Simulation summary

Formula & Symmetry & Method & Elastic-constant Debye temperature TD [K] \\
\hline
NbTaC & Fmmm, No. 69 & HSE06 & 478.9 \\
RhLiS2 & P-3m1, No. 164 & PBEsol & 393.7 \\